formula & symmetry & theory & result \\
\hline
CaCu$_2$SnS$_4$ & I$\bar{4}$2m & DFT (r2SCAN) & m$_h$ (∥ ab) 1.4 m₀; m$_h$* (∥ c) 0.76 m₀ \\
AgInO(SeO$_4$) & C2/c & DFT (r2SCAN) & hole effective mass along b 2.9 m₀; hole effective mass m$_h$* at 16° from [001] 4.2 m₀; hole eff. mass (16° from bc-plane normal) 6.5 m₀ \\
Cu$_{12}$Mo$_3$O$_{16}$(SO$_4$)$_5$ & Pm & DFT (r2SCAN) & hole effective mass along b 1.2 m₀ \\
Sr$_2$MgTe$_3$ & Pnma & r2SCAN+rVV10 & m$_h$* (∥ c) 0.62 m₀; m*$_h$,a 1.1 m₀; hole effective mass along b 1.6 m₀ \\
K2HF & R-3m & DFT (r2SCAN) & m$_h$ (∥ ab) 3.2 m₀ \\
gudmundite (FeSbS) & - & DFT (r2SCAN) & hole effective mass along b 1.7 m₀; effective hole mass along a direction 16° from the a axis 1.7 m₀; effective hole mass along a direction tilted 16° from the normal to the a–b plane 2.9 m₀ \\
Sr$_2$FeRuO$_6$ & C2/m & r2SCAN+U & hole eff. mass (14° from bc-plane normal) 2.3 m₀; hole effective mass m$_h$* at 14° from [001] 2.4 m₀; hole effective mass along b 2.5 m₀ \\
AuN2Te & P-1 & r2SCAN+rVV10 & hole effective mass at 4° from the b axis 1.0 m₀; m*$_h$,a 1.3 m₀ \\